Calculated properties

Compound	Symmetry	Functional	Result
trigonal As₂Cu₂Zr	P-3m1, no. 164	HSE06 hybrid DFT	elastic constant C33 184.5 GPa; elastic constant C44 38.51 GPa; Poisson's ratio (Hill average) 0.309; longitudinal speed of sound in a polycrystal 5.030 km/s; transverse speed of sound in a polycrystal 2.643 km/s; elastic Debye temperature 340.6 K
tetragonal AuCa₂NRh	P4/mmm, no. 123	HSE06 hybrid DFT	elastic constant C33 341.5 GPa; elastic constant C44 33.21 GPa; Poisson's ratio (Hill average) 0.271; longitudinal speed of sound in a polycrystal 4.615 km/s; transverse speed of sound in a polycrystal 2.589 km/s; elastic Debye temperature 320.9 K
tetragonal BC₃Ti₃	P4/mmm, no. 123	HISS	elastic constant C33 652.9 GPa; elastic constant C44 168.0 GPa; Poisson's ratio (Hill average) 0.199; longitudinal speed of sound in a polycrystal 10.44 km/s; transverse speed of sound in a polycrystal 6.403 km/s; elastic Debye temperature 988.0 K
rhombohedral CrNb₄	R-3m, no. 166	HSE06 hybrid DFT	elastic constant C33 229.5 GPa; elastic constant C44 79.66 GPa; Poisson's ratio (Hill average) 0.379; longitudinal speed of sound in a polycrystal 5.524 km/s; transverse speed of sound in a polycrystal 2.441 km/s; elastic Debye temperature 322.0 K
hexagonal As₃GaNi₄	P-6m2, no. 187	GGA-PBEsol	elastic constant C33 231.7 GPa; elastic constant C44 81.26 GPa; Poisson's ratio (Hill average) 0.344; longitudinal speed of sound in a polycrystal 5.311 km/s; transverse speed of sound in a polycrystal 2.588 km/s; elastic Debye temperature 361.3 K
tetragonal AlAs₅Ga₂In₂	I-4m2, no. 119	GGA-PBEsol	elastic constant C33 95.44 GPa; elastic constant C44 44.04 GPa; Poisson's ratio (Hill average) 0.272; Vickers hardness (empirical estimate) 5.187 GPa; longitudinal speed of sound in a polycrystal 4.611 km/s; transverse speed of sound in a polycrystal 2.582 km/s
rhombohedral Ta₂W₅	R-3m, no. 166	GGA-PBEsol	elastic constant C33 439.0 GPa; elastic constant C44 136.6 GPa; Poisson's ratio (Hill average) 0.306; longitudinal speed of sound in a polycrystal 4.948 km/s; transverse speed of sound in a polycrystal 2.615 km/s; elastic Debye temperature 344.3 K
tetragonal Al₂InN₄Y	I-4, no. 82	r2SCAN meta-GGA	elastic constant C33 169.7 GPa; elastic constant C44 107.8 GPa; Poisson's ratio (Hill average) 0.327; longitudinal speed of sound in a polycrystal 7.062 km/s; transverse speed of sound in a polycrystal 3.580 km/s; elastic Debye temperature 505.1 K
tetragonal Rb₄SSe	P4/mmm, no. 123	GGA-PBEsol	elastic constant C33 29.18 GPa; elastic constant C44 6.46 GPa; Poisson's ratio (Hill average) 0.302; longitudinal speed of sound in a polycrystal 2.896 km/s; transverse speed of sound in a polycrystal 1.542 km/s; elastic Debye temperature 150.3 K
rhombohedral AuCa₂Ni₃	R-3m, no. 166	HSE06 hybrid DFT	elastic constant C33 155.3 GPa; elastic constant C44 37.22 GPa; Poisson's ratio (Hill average) 0.310; longitudinal speed of sound in a polycrystal 4.428 km/s; transverse speed of sound in a polycrystal 2.322 km/s; elastic Debye temperature 302.2 K
tetragonal AsO₄Ru	I4₁md, no. 109	r2SCAN meta-GGA	elastic constant C33 567.3 GPa; elastic constant C44 124.3 GPa; Poisson's ratio (Hill average) 0.287; longitudinal speed of sound in a polycrystal 7.601 km/s; transverse speed of sound in a polycrystal 4.155 km/s; elastic Debye temperature 638.5 K
Ga4PAs3	I-42m	GGA-PBEsol	elastic constant C33 115.2 GPa; elastic constant C44 57.96 GPa; Poisson's ratio (Hill average) 0.242; Vickers hardness (empirical estimate) 6.874 GPa; longitudinal speed of sound in a polycrystal 5.148 km/s; transverse speed of sound in a polycrystal 3.003 km/s